First-principles data

formula & method & shortest adsorbate-to-substrate Si–Zr bond distance [angstrom] & shortest adsorbate-to-substrate H–Zr bond distance [angstrom] & longest Si-H bond length in the adsorbate [angstrom] & Si-I bond length of the adsorbed species [angstrom] \\
\hline
SiH3I adsorbed on Si-terminated ZrSi2(021) (axes c < a < b) & rev-vdW-DF2 & 3.17 & 2.06 & 1.54 & 2.51 \\